DFT-r2SCAN run on FeB-type MnB in Pnma, (001) surface, 4.1 Å film (remark: doubtful: it includes the strain energy of another functional's geometry) finished: surface energy = 3.4 J/m^2